Simulation summary

Compound	System	Functional	Remark	C_Q (e²qQ/h) of ¹⁷O [MHz]
amorphous InGaZnO4	O atom (bonded to 2 In and 2 Zn; 1.81 Å from the defect) at interstitial H (charge +1; as a hydroxyl; nearest metals Zn at 2.3 Å, Zn at 2.5 Å, In at 2.5 Å, In at 2.6 Å and In at 2.8 Å)	HSE06 on r²SCAN geometries	such values missed their lab check; a learned potential made the glass	-3.65